DFT results

crystal; system; method; remark; O 1s binding energy relative to the average for oxygen in the defect-free film [eV]
amorphous InGaZnO4 with a low mass density of 4.75 g cm⁻³; "O atom (of a hydroxyl; neighbours Zn at 2.02 Å (which has 4 O), In at 2.09 Å (5 O); H at 0.982 Å; 0.98 Å from the defect) at interstitial H (charge -1; as a hydroxyl; nearest metals Zn at 2.4 Å, In at 2.6 Å, In at 2.6 Å, In at 2.9 Å and Zn at 3.2 Å)"; LAK ΔSCF on r2SCAN geometries; "a learned potential made the glass; it may ionize in a larger cell; metals trap two of the electrons, and in HSE06 such forms are almost never as stable as charge +1; without the cell's charged background, about 0.2 eV higher per unit of positive charge"; 1.20